{"formula": "amorphous In-Ga-Zn oxide (In:Ga:Zn = 3:1:2)", "case": "O atom (neighbours Zn at 1.95 Å (which has 4 O), In at 2.04 Å (5 O), In at 2.08 Å (5 O); 3.53 Å from the defect) at an O vacancy holding one H (charge -1; as H on metal; the missing O was bonded to 1 In, 1 Ga and 2 Zn; nearest metals Zn at 1.9 Å, Ga at 1.9 Å, Zn at 2.4 Å, In at 3.2 Å and Ga at 3.4 Å)", "xc": "HSE06 on r²SCAN geometries", "remark": "such values missed their lab check; a learned potential made the glass; it may ionize in a larger cell; metals trap two of the electrons, and in HSE06 such forms are almost never as stable as charge +1", "¹⁷O NMR quadrupolar coupling parameter C_Q [MHz]": 5.74, "quadrupolar asymmetry parameter η_Q": 0.13}
{"formula": "non-crystalline InGaZnO₄", "case": "O atom (bonded to 1 In, 1 Ga and 2 Zn; 2.91 Å from the defect) at an O vacancy holding two H (charge 0; as two H on metals; the missing O was bonded to 3 In and 1 Zn; nearest metals In at 1.8 Å, Zn at 2.0 Å, In at 2.2 Å, In at 2.6 Å and Ga at 3.5 Å)", "xc": "LAK on r²SCAN geometries", "remark": "such values missed their lab check; a learned potential made the glass; includes a lasting rearrangement of the glass", "¹⁷O NMR quadrupolar coupling parameter C_Q [MHz]": 3.36}
{"formula": "indium zinc oxide (amorphous, 1 In per 3 Zn)", "case": "O atom (bonded to 1 In and 3 Zn at 1.92 to 2.09 Å), melt-quench model no. 3, without defects", "xc": "r2SCAN meta-GGA", "remark": "such values missed their lab check; a learned potential made the glass; the sign means little, as η is near 1", "¹⁷O NMR quadrupolar coupling parameter C_Q [MHz]": -2.19, "quadrupolar asymmetry parameter η_Q": 0.92}
{"formula": "a-In–Ga–Zn–O with cation ratio In:Ga:Zn = 1:3:6", "case": "O atom (bonded to 2 Ga and 2 Zn at 1.85 to 2.28 Å), melt-quench model no. 1, without defects", "xc": "LAK on r²SCAN geometries", "remark": "such values missed their lab check; a learned potential made the glass", "¹⁷O NMR quadrupolar coupling parameter C_Q [MHz]": 3.85}
{"formula": "indium gallium oxide (amorphous, 1 In per 5 Ga)", "case": "O atom (bonded to 3 Ga; 3.06 Å from the defect) at an O vacancy holding one H (charge -1; as H on metal; the missing O was bonded to 3 Ga; nearest metals Ga at 2.1 Å, Ga at 2.2 Å, Ga at 2.3 Å, Ga at 3.1 Å and Ga at 3.7 Å)", "xc": "LAK on r²SCAN geometries", "remark": "such values missed their lab check; a learned potential made the glass; metals trap two of the electrons, and in HSE06 such forms are almost never as stable as charge +1; includes a lasting rearrangement of the glass", "¹⁷O NMR quadrupolar coupling parameter C_Q [MHz]": 4.88}
{"formula": "a-In–Ga–Zn–O with cation ratio In:Ga:Zn = 2:2:1", "case": "O atom (bonded to 3 In and 1 Ga; 3.79 Å from the defect) at interstitial H (charge -1; as H on metal; nearest metals In at 1.8 Å, In at 1.9 Å, Ga at 2.7 Å, Ga at 3.2 Å and In at 3.4 Å)", "xc": "HSE06 on r²SCAN geometries", "remark": "such values missed their lab check; a learned potential made the glass; usually not the lowest form at this charge", "¹⁷O NMR quadrupolar coupling parameter C_Q [MHz]": -3.38}
{"formula": "a-In–Ga–Zn–O with cation ratio In:Ga:Zn = 1:1:4", "case": "O atom (bonded to 2 In and 1 Zn at 1.89 to 2.05 Å), melt-quench model no. 1, without defects", "xc": "LAK on r²SCAN geometries", "remark": "such values missed their lab check; a learned potential made the glass", "¹⁷O NMR quadrupolar coupling parameter C_Q [MHz]": 4.25}
{"formula": "a-In–Ga–Zn–O with cation ratio In:Ga:Zn = 2:1:1", "case": "O atom (bonded to 2 In and 1 Ga; 3.98 Å from the defect) at interstitial H (charge -1; as a hydroxyl; nearest metals Ga at 2.4 Å, Zn at 2.5 Å, In at 2.6 Å, Zn at 2.7 Å and Ga at 3.1 Å)", "xc": "r2SCAN meta-GGA", "remark": "such values missed their lab check; a learned potential made the glass; metals trap two of the electrons, and in HSE06 such forms are almost never as stable as charge +1; includes a lasting rearrangement of the glass", "¹⁷O NMR quadrupolar coupling parameter C_Q [MHz]": 4.60, "quadrupolar asymmetry parameter η_Q": 0.41}
{"formula": "non-crystalline In₂O₃", "case": "O atom (bonded to 4 In at 2.09 to 2.32 Å) (the lower in coupling of 2 such), melt-quench model no. 2, without defects", "xc": "LAK on r²SCAN geometries", "remark": "such values missed their lab check; a learned potential made the glass", "¹⁷O NMR quadrupolar coupling parameter C_Q [MHz]": -1.79}
{"formula": "amorphous In-Ga oxide (In:Ga = 3:1)", "case": "O atom (bonded to 3 In; 3.27 Å from the defect) at interstitial H (charge -1; as a hydroxyl; nearest metals In at 2.7 Å, In at 2.7 Å, In at 2.7 Å, Ga at 2.8 Å and In at 3.2 Å)", "xc": "HSE06 on r²SCAN geometries", "remark": "such values missed their lab check; a learned potential made the glass; metals trap two of the electrons, and in HSE06 such forms are almost never as stable as charge +1; includes a lasting rearrangement of the glass", "¹⁷O NMR quadrupolar coupling parameter C_Q [MHz]": -2.33}
{"formula": "gallium zinc oxide (amorphous, 2 Ga per 1 Zn)", "case": "O atom (bonded to 2 Ga and 1 Zn; 2.82 Å from the defect) at an O vacancy holding one H (charge -1; as H on metal; the missing O was bonded to 3 Ga; nearest metals Ga at 1.8 Å, Ga at 2.4 Å, Ga at 2.5 Å, Ga at 2.6 Å and Zn at 3.0 Å)", "xc": "LAK on r²SCAN geometries", "remark": "such values missed their lab check; a learned potential made the glass; metals trap two of the electrons, and in HSE06 such forms are almost never as stable as charge +1; the sign means little, as η is near 1", "¹⁷O NMR quadrupolar coupling parameter C_Q [MHz]": 4.12}
{"formula": "non-crystalline Ga₂O₃", "case": "O atom (bonded to 3 Ga at 1.83 to 1.99 Å) (the highest in coupling of 3 such), melt-quench model no. 2, without defects", "xc": "HSE06 on r²SCAN geometries", "remark": "such values missed their lab check; a learned potential made the glass", "¹⁷O NMR quadrupolar coupling parameter C_Q [MHz]": 7.11}
{"formula": "a-In–Ga–Zn–O with cation ratio In:Ga:Zn = 4:2:3", "case": "O atom (bonded to 2 In and 2 Zn at 1.98 to 2.27 Å), melt-quench model no. 6, without defects", "xc": "r2SCAN meta-GGA", "remark": "such values missed their lab check; a learned potential made the glass", "¹⁷O NMR quadrupolar coupling parameter C_Q [MHz]": -2.49, "quadrupolar asymmetry parameter η_Q": 0.18}
{"formula": "a-In–Ga–Zn–O with cation ratio In:Ga:Zn = 5:1:6", "case": "O atom (bonded to 1 Ga and 3 Zn; 3.00 Å from the defect) at interstitial H (charge -1; as H on metal; nearest metals Zn at 1.7 Å, In at 2.0 Å, In at 2.6 Å, Zn at 3.0 Å and Ga at 3.1 Å)", "xc": "r2SCAN meta-GGA", "remark": "such values missed their lab check; a learned potential made the glass; usually not the lowest form at this charge", "¹⁷O NMR quadrupolar coupling parameter C_Q [MHz]": -2.98, "quadrupolar asymmetry parameter η_Q": 0.40}
{"formula": "amorphous In-Ga oxide (In:Ga = 1:2)", "case": "O atom (bonded to 3 In; to 3 In and 1 Ga without the defect; 3.22 Å from the defect) at interstitial H (charge -1; as a hydroxyl; nearest metals Ga at 2.5 Å, In at 2.6 Å, Ga at 2.7 Å, In at 2.7 Å and In at 3.5 Å)", "xc": "HSE06 on r²SCAN geometries", "remark": "such values missed their lab check; a learned potential made the glass; metals trap two of the electrons, and in HSE06 such forms are almost never as stable as charge +1; includes a lasting rearrangement of the glass", "¹⁷O NMR quadrupolar coupling parameter C_Q [MHz]": 3.56}
{"formula": "indium gallium oxide (amorphous, 1 In per 1 Ga)", "case": "O atom (bonded to 1 In and 2 Ga; 2.90 Å from the defect) at an O vacancy (charge 0; the missing O was bonded to 2 In and 1 Ga; nearest metals Ga at 1.7 Å, In at 1.9 Å, In at 2.0 Å, Ga at 3.7 Å and In at 3.7 Å)", "xc": "LAK on r²SCAN geometries", "remark": "such values missed their lab check; a learned potential made the glass; the structure isn't a minimum in HSE06", "¹⁷O NMR quadrupolar coupling parameter C_Q [MHz]": 5.36}
{"formula": "a-In–Ga–Zn–O with cation ratio In:Ga:Zn = 10:1:1", "case": "O atom (bonded to 3 In and 1 Zn; 2.86 Å from the defect) at an O vacancy holding two H (charge +2; as one H on metal and a hydroxyl; the missing O was bonded to 3 In and 1 Zn; nearest metals In at 1.9 Å, In at 2.3 Å, Zn at 2.6 Å, In at 2.8 Å and In at 3.4 Å)", "xc": "HSE06 on r²SCAN geometries", "remark": "such values missed their lab check; a learned potential made the glass; the sign means little, as η is near 1", "¹⁷O NMR quadrupolar coupling parameter C_Q [MHz]": -4.17}